Computed values

| Crystal | Space group | Case | Theory | Remark | Result |
|---|---|---|---|---|---|
| ordered Mg$_{0.75}$Zn$_{0.25}$O | Pm$\bar{3}$m | - | HSEsol | - | calculated largest gap near E$_{F}$ 3.837 eV; calculated energy gap between occupied and unoccupied states 3.837 eV |
| NbVO5 | Cc | - | LDA | - | calculated largest gap near E$_{F}$ 1.990 eV; calculated energy gap between occupied and unoccupied states 1.990 eV |
| Mg$_{2}$Zn$_{5}$O$_{7}$ | R3m | La substituting for Mg (site 2 of 2), 1 in 6 | r2SCAN | doubtful | calculated largest gap near E$_{F}$ 1.174 eV |
| Cd$_{2}$ZnTe$_{3}$ | P3m1 | - | HSE06@PBE | - | calculated largest gap near E$_{F}$ 1.327 eV; calculated energy gap between occupied and unoccupied states 1.327 eV |
| ordered Ge$_{1.5}$Si$_{1.5}$N$_{4}$ | R3 | neutral N monovacancy (next to 1 Ge and 2 Si), 28-atom cell | HSE06@PBE | - | calculated largest gap near E$_{F}$ 1.526 eV; calculated energy gap between occupied and unoccupied states 1.040 eV; net μ$_{spin}$ per cell 1 μB; highest spin magnetic moment among all atomic sites 0.195 μB |
| rhombohedral potassium niobium oxide | - | Ru substituting for Nb, 1 in 7 | HSE06@PBE | - | calculated largest gap near E$_{F}$ 2.440 eV; calculated energy gap between occupied and unoccupied states 2.440 eV; net μ$_{spin}$ per cell 3 μB; highest spin magnetic moment among all atomic sites 1.755 μB |
| InGa$_{5}$P$_{6}$ | P3m1 | - | PBE | - | calculated largest gap near E$_{F}$ 0.855 eV; calculated energy gap between occupied and unoccupied states 0.855 eV |
| Li3OCl | Pm-3m | N substituting for O, 1 in 8 | PBEsol | - | calculated largest gap near E$_{F}$ 3.706 eV; calculated energy gap between occupied and unoccupied states 0.000 eV |
| ordered LiTa$_{0.5}$Nb$_{0.5}$O$_{3}$ | R3 | neutral O monovacancy (site 1 of 2), 40-atom cell | HSE06@PBE | - | calculated largest gap near E$_{F}$ 4.115 eV; calculated energy gap between occupied and unoccupied states 1.070 eV |
| Ge3SiO8 | Cmmm | N substituting for O (site 3 of 3), 1 in 16 | r2SCAN | - | calculated largest gap near E$_{F}$ 1.800 eV; calculated energy gap between occupied and unoccupied states 1.800 eV |
| Sc3InN4 | Pmmm | neutral In vacancy, 32-atom cell | HSE06 | doubtful: the moment doesn't fit the electron count, so bands are partly filled on this k-mesh | calculated largest gap near E$_{F}$ 0.702 eV; calculated energy gap between occupied and unoccupied states 0.000 eV; net μ$_{spin}$ per cell 2 μB; highest spin magnetic moment among all atomic sites 0.295 μB |
| ordered W$_{0.5}$Mo$_{0.5}$S$_{1.5}$Se$_{0.5}$ | P3m1 | neutral S antisite on the Se site, 24-atom cell | PBE+D3(BJ) | - | calculated largest gap near E$_{F}$ 0.791 eV; calculated energy gap between occupied and unoccupied states 0.791 eV |